1. La2Ir4CuSn3 (space group No. 115), 193Ir Mössbauer spectrum: r2SCAN meta-GGA mean isomer shift δ with respect to metallic iridium -0.08 mm/s
2. KPdScCl6 (space group No. 149): r²SCAN+rVV10 ΔHf -1.8 eV per atom
3. Y2PtCu (space group No. 31): r2SCAN meta-GGA optical dielectric constant (real part, 633 nm) -5.4, imaginary permittivity ε″ at 633 nm 12
4. La5Co2Te (space group No. 140): r2SCAN meta-GGA Fermi-level density of states g(EF) in the presence of SOC 0.82 per eV per atom
5. La2Pd3GaAl4 (space group No. 115): r2SCAN meta-GGA bulk modulus 98 GPa
6. BaCa2ZnS4 (space group No. 63): r2SCAN meta-GGA second-order elastic constant C44 19.2 GPa, second-order elastic constant C55 32.0 GPa, second-order elastic constant C66 43.0 GPa
7. TaGe (space group Immm): r2SCAN meta-GGA NN Ge–Ge separation 2.45 Å, closest Ta–Ge contact distance 2.67 Å
8. LiB (lithium monoboride) (space group No. 194): r2SCAN meta-GGA mean Bader charge on lithium atoms 0.86 e, mean Bader charge on boron atoms -0.86 e
9. BiNiNbO5 (space group No. 2): r²SCAN+U per-atom electron population of the occupied Nb(4d) states 2.7, niobium 4d band centre (filled states only, valence band top at zero) -3.60 eV, per-atom electron population of the occupied O(2p) states 4.9, oxygen 2p band centre (filled states only, valence band top at zero) -2.67 eV
10. CaScAlSiO6 (space group No. 5): r2SCAN meta-GGA average electron effective mass 4.90 mₑ
11. ZrAgZn11 (space group No. 12): r2SCAN meta-GGA second-order elastic constant C11 157 GPa, second-order elastic constant C12 72.6 GPa, second-order elastic constant C13 75.3 GPa, second-order elastic constant C22 181 GPa, second-order elastic constant C23 79.7 GPa, second-order elastic constant C33 175 GPa
12. Sc6Rh2Ag (space group No. 71): r2SCAN meta-GGA bare Drude plasma energy 1.61 eV, smallest principal value of unscreened ħω_p 1.37 eV, lowest bulk plasmon energy 11.84 eV, plasmonic quality factor −ε1/ε2 at 633 nm 0.19, absorptance averaged over the solar spectrum in the opaque limit 43 %, VLT (10 nm film) 28 %
13. Na3TcBr7 (space group Cm): r²SCAN+rVV10 average electron effective mass 9.10 mₑ
14. K2In2SnO6 (space group No. 12): r2SCAN meta-GGA ΔE_hull 0.0 meV per atom, cohesive energy per atom 4.29 eV per atom, volumetric mass density 5.09 g/cm³, heat of formation with spin-orbit effects included -1.854 eV per atom
15. C8H20N2O4 (space group No. 2): r²SCAN+rVV10 average Bader volume of C 8.1 Å3, average Bader volume of H 5.4 Å3, average Bader volume of O 17.7 Å3, average Bader volume of N 13.2 Å3
16. MnPdCu2 (space group No. 59): r2SCAN meta-GGA maximum ρλ over the transport axes 10.8 ×10⁻¹⁶ Ω m², current spin polarization 40 %
17. ZrPtZn (space group No. 62): r2SCAN meta-GGA average Bader volume of Zr 14.0 Å3, average Bader volume of Pt 24.7 Å3, average Bader volume of Zn 13.5 Å3
18. Ni4Ir2In2C (space group P4/mmm): r2SCAN meta-GGA Fermi-level density of states g(EF) in the presence of SOC 0.39 per eV per atom
19. TbSb2 (terbium diantimonide) (space group No. 64): r²SCAN+rVV10 average volume per atom 28 Å3/atom
20. MnH2I2 (space group No. 12): r²SCAN+U+rVV10 Vzz(Mn) -0.084 ×10²¹ V/m², ηQ(Mn) 0.28, magnitude of e²qQ/h at the Mn site 0.669 MHz, position of the highest-frequency peak in the manganese NQR spectrum 0.198 MHz, Vzz(H) 3.25 ×10²¹ V/m², ηQ(H) 0.00
21. CsMgCrCl6 (space group No. 149): r²SCAN+U+rVV10 average electron effective mass 16.00 mₑ
22. LaGeF (space group No. 63): r2SCAN meta-GGA width of the hyperbolic frequency range 0.23 eV, interband ε2 averaged over 800–2500 nm 6.1
23. Ir2VSi (space group P4/mmm): r2SCAN meta-GGA mean Bader charge on iridium atoms -1.37 e, mean Bader charge on vanadium atoms 1.18 e, mean Bader charge on silicon atoms 1.56 e
24. Ba2Pd6InP (space group No. 166): r2SCAN meta-GGA reflectance (λ = 450 nm) 51 %, reflectance (λ = 550 nm) 50 %, reflectance (λ = 633 nm) 47 %, reflectance (λ = 650 nm) 48 %